First-principles data

AgBS<sub>2</sub> (I-42d) by DFT (r2SCAN) => calculated density 4.703 g cm⁻³, mean nearest-neighbour distance 2.101 angstrom, lattice parameter along the a axis 5.498 angstrom, lattice parameter c 8.542 angstrom, mean separation ⟨d⟩ between silver and its 4 closest neighbors 2.553 angstrom